model 2 of the a-SiO2/a-InGaZnO4 interface with a nearby O vacancy and added H, 1.2 Å deep in a-InGaZnO4, measured from interface 1 / HSE06 (remark: one site in one model; the defect moves or rebonds away from this site; a lower state of another sort isn't counted; an unsure charge correction; a lower structure may be missing; the passivant doesn't stay bonded at the defect; its depth differs with its charge; not checked against measurements) / Eb(H) referenced to H interstitial 5.0 Å inside a-InGaZnO4, bound > 0, EF = EV of a-InGaZnO4: -0.04 eV / energy to release H to an interstitial site 5.0 Å into amorphous InGaZnO4, Fermi level at mid-gap of amorphous InGaZnO4: -0.04 eV / binding energy (positive if bound) relative to interstitial H 5.0 Å into the amorphous InGaZnO4, Fermi level at the CBM of amorphous InGaZnO4: -0.04 eV